1. CaTi$_2$SnO$_6$ (Amm2), electrons in the conduction band: r2SCAN + spin-orbit coupling Seebeck coefficient α for a doping density of 1e+18/cm³ at 600 K -689 μV/K, Seebeck coefficient α for a doping density of 1e+19/cm³ at 600 K -491 μV/K, Seebeck coefficient α for a doping density of 1e+20/cm³ at 600 K -293 μV/K, Seebeck coefficient α for a doping density of 1e+21/cm³ at 600 K -103 μV/K
2. CaMg$_5$Se$_6$ (C2/m), electrons in the conduction band: r2SCAN + spin-orbit coupling Seebeck coefficient α for a doping density of 1e+18/cm³ at 900 K -603 μV/K, Seebeck coefficient α for a doping density of 1e+19/cm³ at 900 K -406 μV/K, Seebeck coefficient α for a doping density of 1e+20/cm³ at 900 K -219 μV/K, Seebeck coefficient α for a doping density of 1e+21/cm³ at 900 K -78 μV/K
3. Hg2GeSiAs4 (I-4): r2SCAN+rVV10 distance between the nearest silicon and arsenic atoms 2.37 angstrom, distance between the nearest germanium and arsenic atoms 2.44 angstrom, distance between the nearest mercury and arsenic atoms 2.63 angstrom
4. Rb$_3$Sc(OH)$_6$ (R-3c): r2SCAN (remark: has imaginary modes) wavenumber of the most imaginary phonon mode -82 1/cm, maximum phonon wavenumber 3808 1/cm, highest zone-center longitudinal optical phonon frequency 3808 1/cm
5. Nb$_2$O$_3$ (C2/c), evaluated at temperature T = 600 K: r2SCAN 100 × F$_{cubic}$/F$_{harmonic}$ at classical thermal displacements 18, Γ$_{4ph}$ as a percentage of Γ$_{total}$ for heat-carrying phonons 3, coherences' conductivity κ$_C$ as a percentage of total lattice thermal conductivity 3
6. rhombohedral GaF$_3$, evaluated at temperature T = 600 K: r2SCAN lattice thermal conductivity (k$_L$) 5.6 W/mK, isotopically pure lattice thermal conductivity 5.6 W/mK, lattice thermal conductivity of a polycrystal with 100 nm grains 4.7 W/mK, lattice thermal diffusivity (D$_{lat}$) 1.7 mm²/s, volumetric heat capacity at constant volume 3.39 MJ/(m³ K), anharmonic phonon line width in % of frequency (heat-capacity-weighted average) 4.4
7. orthorhombic BaNb$_2$O$_6$ (C222$_1$): r2SCAN (remark: signs depend on the cell's orientation) piezoelectric stress coefficient e$_{14}$ -0.18 C m⁻², piezoelectric stress coefficient e$_{25}$ -0.07 C m⁻², piezoelectric stress coefficient e$_{36}$ -0.14 C m⁻²
8. Mg2Mn3O8 (C2/m), at 300 K: r2SCAN+U κ$_L$ ∥ a (within one 100 nm grain) 7.5 W/mK, grain-interior phonon thermal conductivity parallel to b at 100 nm grain size 12 W/mK, lattice thermal conductivity along the c axis within a single 100 nm grain 14 W/mK
9. Ag$_2$WS$_4$ (P-42m): r2SCAN+rVV10 (remark: without LO-TO splitting) ω$_{max}$(Γ) 447 1/cm
10. Sr$_5$Si$_3$ (I4/mcm), Si 2p3/2: HSE06 binding energy relative to the Fermi level 97.85 eV
11. Sr$_2$ScWO$_6$ (P-1): r2SCAN+U (remark: has imaginary modes; without LO-TO splitting) ω$_{max}$(Γ) 835 1/cm
12. Gd3MoO7 (P212121): r2SCAN+U square root of the a-axis mean-square displacement of Gd at 298 K 0.076 angstrom, √⟨u_b²⟩ of Gd at 298 K 0.067 angstrom, r.m.s. amplitude of thermal vibration of Gd along the c-axis at T = 298 K 0.066 angstrom, square root of the a-axis mean-square displacement of Mo at 298 K 0.065 angstrom, √⟨u_b²⟩ of Mo at 298 K 0.053 angstrom, r.m.s. amplitude of thermal vibration of Mo along the c-axis at T = 298 K 0.057 angstrom